At the DFT (r2SCAN) level, TiGe2 (Immm) shows a crystallographic density Dx of 6.689 g/cm3, a mean nearest-neighbour (NN) spacing of 2.747 Å, an a of 3.095 Å, a b of 3.540 Å, a unit-cell parameter c of 8.750 Å and a minimum Ti–neighbor distance d_min of 2.747 Å. Experiment gives TiGe2 (TiSi2 type, Fddd) a density of 6.69 g/cm³ (X-ray).
At the DFT (PBEsol) level, HfZrPdAl (F-43m) shows a crystallographic density Dx of 9.360 g/cm3, a mean nearest-neighbour (NN) spacing of 2.853 Å, an a of 6.589 Å and an average Pd-site bond length (8 nearest neighbors) of 2.853 Å.